Calculated properties

1. bare (100) face of TiN, reaction Ru(tmm)(CO)3 → Ru(tmm)(CO)2* + CO* (Ru(tmm)(CO)3 = tricarbonyl(trimethylenemethane)ruthenium) at a full inhibitor layer of pivalic acid (bound by tBuCOOH → C5H9O2* + ½ H2; 3.9 per nm²), less one molecule per cell,, surface cell area 1.78 nm², p = 10 Pa: transition-state theory on r2SCAN+rVV10 (remark: not checked against measurements; from a constrained structure, not a true saddle; with estimated vibrations) Arrhenius activation energy of the reaction from the adsorbed state at 250 °C 2.19 eV, log10(A / s⁻¹) for the reaction from the adsorbed state at 250 °C 11.3, log10 of the forward rate constant from the adsorbed state (s⁻¹) at 250 °C -9.8, decadic logarithm of the reverse reaction rate constant, k in s⁻¹, at 250 °C 10.0, log10 of the site-normalized forward reaction rate in s⁻¹ at 250 °C, treating the reaction as irreversible -19.9
2. a Si dangling bond (backed by two N and one O) near the interface of Si4O5N2 on Si(001), 4.1 Å into the amorphous Si4O5N2 from interface 1, total charge 0, reaction: Si-H + HF → Si-F + H2: r2SCAN+rVV10 (remark: one path at one site in one model; an end point may not be fully relaxed; the products have a lower arrangement; not checked against measurements) ΔE<sub>rxn</sub> -0.84 eV
3. phosphorus on Al sites in the RuAl(110) / Si-terminated 3C-SiC(111) coincidence interface, one solute atom per 1.64 nm², with SiC strained 0.8% and -1.3% to fit a 13:20 surface-cell match at 16.1° rotation: RPBE (remark: not checked against measurements; an idealized interface, with no sites tried inside the SiC) energy change on moving the solute from a substitutional site in bulk RuAl to the most stable segregation site -0.47 eV
4. CF* → C* + F* on Ru(0001): rev-vdW-DF2 TS C···F distance (bond cleavage) 1.80 angstrom, modulus of the imaginary harmonic frequency of the transition structure on a rigid slab 252 cm^-1, q<sub>ads</sub>(TS), net Bader charge -0.89 e, ZPE correction to the forward barrier -0.05 eV